| Crystal | Case | Functional | Remark | Quadrupolar coupling C_Q(²H) [MHz] | ηQ |
|---|---|---|---|---|---|
| amorphous In-Zn oxide (In:Zn = 2:1) | H atom (of a hydroxyl; nearest O at 0.991 and 1.77 Å; its O has In at 2.17 Å (which has 5 O), In at 2.19 Å (6 O)) at interstitial H (charge +1; as a hydroxyl; nearest metals In at 2.4 Å, In at 2.7 Å, In at 2.8 Å, In at 2.9 Å and In at 3.3 Å) | r²SCAN | such values missed their lab check, which had only other elements; a learned potential made the glass | 0.220 | 0.10 |
| amorphous InGaZnO4 of low density (4.75 g/cm³) | H atom (neighbours Ga at 1.58 Å (which has 3 O), Zn at 2.24 Å (3 O); nearest O at 2.81 and 2.92 Å) at an O vacancy holding one H (charge -1; as H on metal; the missing O was bonded to 1 Ga and 2 Zn; nearest metals Ga at 1.8 Å, Zn at 2.3 Å, Zn at 2.7 Å, In at 3.1 Å and Ga at 3.8 Å) | HSE06 on r2SCAN geometries | such values missed their lab check, which had only other elements; a learned potential made the glass; metals trap two of the electrons, and in HSE06 such forms are almost never as stable as charge +1 | 0.072 | 0.08 |
| a-InGaZnO (In:Ga:Zn = 4:2:3) | H atom (neighbours In at 1.87 Å (which has 4 O), In at 2.06 Å (4 O), Zn at 2.21 Å (3 O); nearest O at 2.64 and 2.67 Å) at an O vacancy holding one H (charge +1; as H on metal; the missing O was bonded to 2 In and 1 Zn; nearest metals In at 2.0 Å, Zn at 2.1 Å, In at 2.1 Å, Ga at 3.5 Å and In at 3.5 Å) | r²SCAN | such values missed their lab check, which had only other elements; a learned potential made the glass | 0.036 | 0.76 |
| In-Zn-O in the amorphous phase (In:Zn at. ratio 5:1) | H atom (neighbours In at 1.87 Å (which has 4 O), In at 2.02 Å (6 O), In at 2.16 Å (5 O); nearest O at 2.28 and 2.29 Å) at interstitial H (charge -1; as H on metal; nearest metals In at 1.9 Å, In at 2.0 Å, In at 2.2 Å, In at 3.2 Å and Zn at 3.3 Å) | LAK on r2SCAN geometries | such values missed their lab check, which had only other elements; a learned potential made the glass; usually not the lowest form at this charge | 0.048 | 0.77 |
| a-InGaZnO (In:Ga:Zn = 3:2:1) | H atom (neighbours Ga at 1.56 Å (which has 4 O); nearest O at 2.43 and 2.60 Å) at interstitial H (charge -1; as H on metal; nearest metals Ga at 1.6 Å, In at 2.5 Å, In at 2.7 Å, Ga at 3.2 Å and Ga at 3.3 Å) | HSE06 on r2SCAN geometries | such values missed their lab check, which had only other elements; a learned potential made the glass; usually not the lowest form at this charge; includes a lasting rearrangement of the glass | 0.082 | 0.09 |
| a-InGaZnO (In:Ga:Zn = 2:1:2) | H atom (neighbours Ga at 1.68 Å (which has 4 O), Zn at 1.94 Å (3 O), In at 2.36 Å (5 O); nearest O at 2.75 and 2.79 Å) at an O vacancy holding one H (charge +1; as H on metal; the missing O was bonded to 1 In, 1 Ga and 1 Zn; nearest metals Ga at 1.8 Å, Zn at 1.9 Å, In at 2.2 Å, In at 3.5 Å and Ga at 3.5 Å) | HSE06 on r2SCAN geometries | such values missed their lab check, which had only other elements; a learned potential made the glass | 0.060 | 0.40 |
| a-InGaZnO (In:Ga:Zn = 2:1:3) | H atom (neighbours Ga at 1.58 Å (which has 3 O), Ga at 1.97 Å (5 O); nearest O at 2.42 and 2.56 Å) at interstitial H (charge -1; as H on metal; nearest metals Ga at 1.6 Å, Ga at 2.0 Å, Zn at 2.6 Å, Zn at 3.1 Å and In at 3.3 Å) | LAK on r2SCAN geometries | such values missed their lab check, which had only other elements; a learned potential made the glass; usually not the lowest form at this charge | 0.095 | 0.04 |
| a-InGaZnO (In:Ga:Zn = 1:3:6) | H atom (neighbours Ga at 1.60 Å (which has 3 O), Zn at 1.96 Å (4 O), Zn at 2.06 Å (4 O); nearest O at 2.53 and 2.63 Å) at interstitial H (charge -1; as H on metal; nearest metals Ga at 1.6 Å, Zn at 2.0 Å, Zn at 2.1 Å, Zn at 3.2 Å and Zn at 3.3 Å) | LAK on r2SCAN geometries | such values missed their lab check, which had only other elements; a learned potential made the glass; usually not the lowest form at this charge | 0.076 | 0.31 |
| Ga-Zn-O in the amorphous phase (Ga:Zn at. ratio 5:1) | H atom (of a hydroxyl; nearest O at 0.970 and 2.34 Å; its O has Ga at 1.89 Å (which has 5 O), Ga at 1.94 Å (3 O)) at interstitial H (charge -1; as a hydroxyl; nearest metals Ga at 2.4 Å, Ga at 2.4 Å, Zn at 2.9 Å, Ga at 2.9 Å and Ga at 3.3 Å) | HSE06 on r2SCAN geometries | such values missed their lab check, which had only other elements; a learned potential made the glass; metals trap two of the electrons, and in HSE06 such forms are almost never as stable as charge +1 | 0.288 | 0.07 |
| a-InGaZnO (In:Ga:Zn = 3:1:2) | H atom (neighbours Zn at 1.77 Å (which has 4 O), In at 1.88 Å (5 O); nearest O at 2.40 and 2.66 Å) at interstitial H (charge -1; as H on metal; nearest metals Zn at 1.8 Å, In at 1.9 Å, Zn at 2.5 Å, In at 2.7 Å and Ga at 3.3 Å) | HSE06 on r2SCAN geometries | such values missed their lab check, which had only other elements; a learned potential made the glass; usually not the lowest form at this charge; includes a lasting rearrangement of the glass | 0.060 | 0.26 |
| In-Ga-O in the amorphous phase (In:Ga at. ratio 3:1) | H atom (of a hydroxyl; nearest O at 1.003 and 1.68 Å; its O has In at 2.13 Å (which has 6 O), In at 2.27 Å (6 O), In at 2.30 Å (6 O)) at interstitial H (charge +1; as a hydroxyl; nearest metals In at 2.5 Å, In at 2.7 Å, In at 2.7 Å, In at 2.9 Å and In at 3.0 Å) | r²SCAN | such values missed their lab check, which had only other elements; a learned potential made the glass; includes a lasting rearrangement of the glass | 0.187 | 0.05 |
| In-Ga-O in the amorphous phase (In:Ga at. ratio 1:2) | H atom (neighbours In at 1.87 Å (which has 5 O), In at 1.88 Å (5 O); nearest O at 2.47 and 2.47 Å) at interstitial H (charge -1; as H on metal; nearest metals In at 1.9 Å, In at 1.9 Å, Ga at 2.7 Å, Ga at 2.8 Å and Ga at 3.3 Å) | HSE06 on r2SCAN geometries | such values missed their lab check, which had only other elements; a learned potential made the glass; usually not the lowest form at this charge | 0.069 | 0.18 |
| a-InGaZnO (In:Ga:Zn = 5:1:3) | H atom (of a hydroxyl; nearest O at 1.001 and 1.71 Å; its O has Ga at 1.96 Å (which has 4 O), In at 2.27 Å (6 O), In at 2.30 Å (6 O)) at interstitial H (charge +1; as a hydroxyl; nearest metals Zn at 2.4 Å, In at 2.6 Å, Ga at 2.6 Å, In at 2.8 Å and In at 3.1 Å) | LAK on r2SCAN geometries | such values missed their lab check, which had only other elements; a learned potential made the glass | 0.188 | 0.08 |
| a-InGaZnO (In:Ga:Zn = 1:3:2) | H atom (of a hydroxyl; nearest O at 0.969 and 2.21 Å; its O has Ga at 1.87 Å (which has 5 O)) at interstitial H (charge -1; as a hydroxyl; nearest metals Ga at 2.4 Å, Zn at 2.6 Å, In at 3.0 Å, Ga at 3.1 Å and Zn at 3.3 Å) | r²SCAN | such values missed their lab check, which had only other elements; a learned potential made the glass; metals trap two of the electrons, and in HSE06 such forms are almost never as stable as charge +1; includes a lasting rearrangement of the glass | 0.289 | 0.09 |
| a-InGaZnO (In:Ga:Zn = 2:3:1) | H atom (of a hydroxyl; nearest O at 0.977 and 2.00 Å; its O has In at 2.14 Å (which has 5 O), In at 2.31 Å (6 O), In at 2.38 Å (6 O)) at an O vacancy holding two H (charge +2; as one H on metal and a hydroxyl; the missing O was bonded to 2 In, 1 Ga and 1 Zn; nearest metals Ga at 1.8 Å, In at 2.2 Å, Zn at 2.5 Å, In at 2.5 Å and In at 3.6 Å) | HSE06 on r2SCAN geometries | such values missed their lab check, which had only other elements; a learned potential made the glass | 0.260 | 0.07 |
| a-InGaZnO (In:Ga:Zn = 2:1:1) | H atom (of a hydroxyl; nearest O at 0.967 and 2.44 Å; its O has Zn at 2.01 Å (which has 4 O), In at 2.22 Å (6 O), In at 2.37 Å (7 O)) at interstitial H (charge +1; as a hydroxyl; nearest metals Zn at 2.3 Å, In at 2.6 Å, In at 2.7 Å, In at 2.9 Å and In at 2.9 Å) | r²SCAN | such values missed their lab check, which had only other elements; a learned potential made the glass | 0.299 | 0.03 |
| a-InGaZnO (In:Ga:Zn = 3:1:1) | H atom (of a hydroxyl; nearest O at 0.980 and 1.94 Å; its O has In at 2.16 Å (which has 5 O), In at 2.27 Å (6 O)) at interstitial H (charge -1; as a hydroxyl; nearest metals In at 2.7 Å, In at 2.7 Å, In at 2.9 Å, In at 3.0 Å and Ga at 3.0 Å) | LAK on r2SCAN geometries | such values missed their lab check, which had only other elements; a learned potential made the glass; metals trap two of the electrons, and in HSE06 such forms are almost never as stable as charge +1 | 0.250 | 0.01 |
| a-InGaZnO (In:Ga:Zn = 4:1:1) | H atom (of a hydroxyl; nearest O at 0.984 and 1.95 Å; its O has In at 2.12 Å (which has 6 O), In at 2.20 Å (6 O), In at 2.38 Å (6 O)) at interstitial H (charge +1; as a hydroxyl; nearest metals In at 2.7 Å, In at 2.7 Å, In at 2.8 Å, In at 3.0 Å and In at 3.1 Å) | HSE06 on r2SCAN geometries | such values missed their lab check, which had only other elements; a learned potential made the glass; the structure isn't a minimum in HSE06; includes a lasting rearrangement of the glass | 0.237 | 0.03 |
| amorphous In-Ga-Zn oxide (In:Ga:Zn = 10:1:1) | H atom (neighbours In at 1.84 Å (which has 4 O), In at 2.05 Å (6 O); nearest O at 2.36 and 2.69 Å) at an O vacancy holding one H (charge +1; as H on metal; the missing O was bonded to 4 In; nearest metals In at 2.1 Å, In at 2.2 Å, In at 2.3 Å, In at 2.6 Å and In at 3.5 Å) | r²SCAN | such values missed their lab check, which had only other elements; a learned potential made the glass | 0.059 | 0.16 |
| amorphous In-Zn oxide (In:Zn = 1:3) | H atom (of a hydroxyl; nearest O at 0.976 and 1.77 Å; its O has Zn at 2.09 Å (which has 4 O), In at 2.24 Å (6 O), In at 2.26 Å (6 O)) at interstitial H (charge -1; as a hydroxyl; nearest metals Zn at 2.2 Å, Zn at 2.3 Å, In at 2.5 Å, In at 2.6 Å and In at 2.6 Å) | HSE06 on r2SCAN geometries | such values missed their lab check, which had only other elements; a learned potential made the glass; it may ionize in a larger cell; metals trap two of the electrons, and in HSE06 such forms are almost never as stable as charge +1; includes a lasting rearrangement of the glass | 0.252 | 0.03 |
| In-Zn-O in the amorphous phase (In:Zn at. ratio 1:2) | H atom (neighbours Zn at 1.72 Å (which has 3 O), Zn at 1.98 Å (4 O), In at 2.06 Å (4 O); nearest O at 2.67 and 2.74 Å) at an O vacancy holding one H (charge -1; as H on metal; the missing O was bonded to 1 In and 2 Zn; nearest metals Zn at 1.8 Å, Zn at 2.0 Å, In at 2.2 Å, In at 3.2 Å and Zn at 3.3 Å) | HSE06 on r2SCAN geometries | such values missed their lab check, which had only other elements; a learned potential made the glass; it may ionize in a larger cell; metals trap two of the electrons, and in HSE06 such forms are almost never as stable as charge +1; the sign means little, as η is near 1 | -0.039 | 0.98 |
| a-InGaZnO (In:Ga:Zn = 1:1:4) | H atom (of a hydroxyl; nearest O at 0.980 and 2.08 Å; its O has Zn at 1.96 Å (which has 4 O), Zn at 2.01 Å (4 O), In at 2.36 Å (5 O)) at interstitial H (charge +1; as a hydroxyl; nearest metals Zn at 2.3 Å, Zn at 2.4 Å, Zn at 2.5 Å, Zn at 2.6 Å and In at 2.7 Å) | HSE06 on r2SCAN geometries | such values missed their lab check, which had only other elements; a learned potential made the glass | 0.252 | 0.02 |
| In-Zn-O in the amorphous phase (In:Zn at. ratio 1:1) | H atom (of a hydroxyl; nearest O at 0.993 and 1.68 Å; its O has In at 2.15 Å (which has 6 O), In at 2.18 Å (6 O), In at 2.54 Å (6 O)) at interstitial H (charge +1; as a hydroxyl; nearest metals In at 2.6 Å, Zn at 2.6 Å, In at 2.7 Å, In at 2.9 Å and In at 3.0 Å) | LAK on r2SCAN geometries | such values missed their lab check, which had only other elements; a learned potential made the glass; includes a lasting rearrangement of the glass | 0.206 | 0.06 |
| In-Zn-O in the amorphous phase (In:Zn at. ratio 1:5) | H atom (of a hydroxyl; nearest O at 1.008 and 1.61 Å; its O has Zn at 2.00 Å (which has 3 O), Zn at 2.03 Å (4 O), Zn at 2.08 Å (5 O)) at interstitial H (charge -1; as a hydroxyl; nearest metals Zn at 2.3 Å, Zn at 2.3 Å, Zn at 2.6 Å, Zn at 2.7 Å and Zn at 2.9 Å) | r²SCAN | such values missed their lab check, which had only other elements; a learned potential made the glass; it may ionize in a larger cell; metals trap two of the electrons, and in HSE06 such forms are almost never as stable as charge +1 | 0.179 | 0.08 |